Calculated properties

We ran PBE0-D3(BJ)//ωB97X-D3(BJ) on an intermediate of the gas-phase ligand exchange Mo(CH2CHCH2)Cp(CO)2 + BCl3 → MoCpCl(CO)2 + BCl2CH2CHCH2 (on the singlet surface, new bonds made with the old ones still present) (remark: not checked against measurements) and found that its enthalpy at 298 K relative to the separated reactants is -32.1 kJ/mol. We ran r2SCAN-D4//ωB97X-D3(BJ) on an intermediate of the gas-phase ligand exchange Ir(acac)3 + BH3 → IrH(acac)2 + BH2OC(CH3)(CHC(CH3)(O)) (singlet, with both the old and the new bonds; acac: acetylacetonate) (remark: not checked against measurements) and found that its enthalpy at 298 K relative to the separated reactants is -93.6 kJ/mol. We ran optB88-vdW on rev-vdW-DF2 geometries on an ordered monolayer of the phosphonic acid C18H39O3P (R-PO(OH)2 → RPO3* + H2, R = octadecyl) on bare Al(111) (3.63 molecules per nm², 1 per cell) (remark: this kind of calculation missed its lab check; such changes were mostly too negative; noisy by about 0.05 eV; a thicker slab binds a little more weakly) and found that its change in work function on coating is -1.10 eV. When the reaction Rh(MeCp)(chd)* + O* → Rh(chd)* + cyclo[C(CH3)(O)CHCHCHCH]* on Rh(111) precovered with 7.6 O per nm² (1.57 nm² cell, chd: 1,3-cyclohexadiene) is calculated with harmonic transition-state theory on optB88-vdW//rev-vdW-DF2 (remark: the same calculation in rev-vdW-DF2 missed its lab check on clean surfaces' barriers; includes a transfer of charge that depends on the cell, and is probably overstated; the layer has a lower arrangement that the search missed; the barrier may be too high, as the path starts above the reactants' lowest state; the layer rearranges into a higher form than its reference, and a lower one may exist; the search may have missed a lower arrangement of the layer; the path may rise further; only an estimate, as no saddle converged; may be too fast, as any rise to the separated fragments isn't counted), the log10 of the forward rate constant in s⁻¹ (200 °C, per site at unit coverages) is -9.1, the log10 of the forward rate constant in s⁻¹ (300 °C, per site at unit coverages) is -5.5 and the log10 of the forward rate constant in s⁻¹ (400 °C, per site at unit coverages) is -3.0.